Formula, Space group, System, Method, Remark, Result
Σ33 (441) symmetric [1-10] tilt grain boundary in fcc rhodium, -, -, GGA-PBEsol, not checked against measurements; a lower structure may exist; the cut leaves faces that lie above the crystal's plain ones; may depend on the cell's size, work of separation 4.56 J m-2
rutile-structured TiO2 with 1 aluminum substituted for titanium and 1 interstitially incorporated hydrogen per 8 formula units, -, "lowest arrangement found, (001) film at 0% biaxial strain, space group P1, the ideal rutile cell's axes a ≤ b", DFT-LDA, the same calculation in PBEsol on the r2SCAN+rVV10 structure missed its lab check, aa component of the electronic dielectric tensor 6.52; relative permittivity at optical frequencies for E ∥ b 6.62; high-frequency dielectric constant along c 7.57
gas-phase reaction SiH3(NMe2) → SiH2(NMe2) + H, -, -, a collision-limit estimate on CCSD(T)//PBE0-D3(BJ), not checked against measurements, log10 of the upper limit to the high-pressure-limit rate constant (s⁻¹) at 200 °C -24.5; log10 of the upper limit to the high-pressure-limit rate constant (s⁻¹) at 300 °C -17.3; log10 of the upper limit to the high-pressure-limit rate constant (s⁻¹) at 400 °C -12.2
Re(0001) with 1.0×10¹⁴ cm⁻² O adsorbed on the terrace, -, "etch step *ReO2 + *O → ReO3(g) (the Re is an adatom, and takes O from the terrace), 1.05 nm² cell", r2SCAN+rVV10, not checked against measurements, E_rxn to the adsorbed product state 0.81 eV; energy change to the adsorbed product in its lowest-energy binding mode found 0.76 eV
the reaction ScCl* → Sc* + Cl* on Al/Sc-terminated Al3Sc(111) precovered with 13.8 Al per nm², -, 1.16 nm² cell, r2SCAN+rVV10//rev-vdW-DF2, this method puts whole depositions too far uphill, reaction energy at infinite separation of the adsorbed species 1.38 eV
SiCl2I adsorbed on Ru/Si-terminated CsCl-type RuSi(110), -, -, rev-vdW-DF2, this method missed its lab check, "formation energy ΔEf with respect to gaseous HCl, SiH4, HI and H2 -4.17 eV"
zinc sulphide, F-43m, "(110) antiphase boundary, after sliding sideways from the ideal structure, under 2% tensile biaxial strain in the plane", HSE06 on r2SCAN geometries, not checked against measurements, fault energy per unit area 2429 mJ/m²
"amorphous Si3N4 with 4.3 NH2 and 4.3 NH per nm², carrying the product of N-H* + Ru(EtCp)(dmpd) → N-Ru(EtCp)* + Hdmpd", -, "H2 adsorbed, 1.16 nm² cell", ωB97M-V//r2SCAN+rVV10, not checked against measurements; includes a rearrangement of the surface; one patch of a glass that a learned potential made; the precursor's own reaction is doubtful; the reference surface relaxed to a lower form; the slab has a lower form, molecular ΔE_ads (negative for binding) -0.27 eV
adatom on Ir(111), -, "reaction Ir* + Hhfac(g) → Ir(hfac)(g) + 0.5 H2(g) at the added Ir atom (originally bonded to 3 Ir), 1.59 nm² cell", RPBE//r2SCAN+rVV10, not checked against measurements; its electronic state is in doubt, ΔE_rxn per atom removed (overall reaction) 3.01 eV
dissociation of adsorbed Al(N(CH3)2)2Cl into adsorbed Al(N(CH3)2)2 and Cl on Al-terminated RuAl(100), -, -, harmonic transition-state theory on rev-vdW-DF2, this method missed its lab check on barriers, lg(k_fwd/s⁻¹) at 200 °C 6.2; lg(k_fwd/s⁻¹) at 300 °C 7.4; lg(k_fwd/s⁻¹) at 400 °C 8.3; log10 of the reverse reaction rate per site in s⁻¹ at unit coverages and 300 °C 11.0; log10 of the reactive sticking coefficient at 300 °C 0.0
CHCHCH on Si-terminated hexagonal MoSi2(10-11), -, -, r2SCAN+rVV10//rev-vdW-DF2, the same calculation in rev-vdW-DF2 missed its lab check, "formation energy (reference species: CH4(g), H2(g)) 2.62 eV"
HfHN* dissociation to HfH* and N* on HfN(100) with mixed Hf/N termination, -, -, harmonic transition-state theory on RPBE//rev-vdW-DF2, the program warned about an electronic state; the saddle has no imaginary mode on a rigid slab, lg(k_fwd/s⁻¹) at 200 °C -18.2; lg(k_fwd/s⁻¹) at 300 °C -12.8; lg(k_fwd/s⁻¹) at 400 °C -9.1; log10 of the reverse reaction rate per site in s⁻¹ at unit coverages and 300 °C 12.4